When a Tc_i center in diamond cubic Si in Fd-3m (charge 0, spin 1/2, about D2d symmetry, nucleus: Si with 4 Si at 2.35 to 2.39 Å and 1 Tc at 2.74 Å, 2.74 Å from the atom with the most spin, mean of 4 alike) is calculated with HSE06 (remark: sensitive to the k-mesh; the isotropic part lacks core polarization), the ²⁹Si isotropic hf coupling (Axx + Ayy + Azz)/3 is 14.6 MHz and the axial component b of the ²⁹Si hyperfine tensor (A∥ = a + 2b) is -0.80 MHz.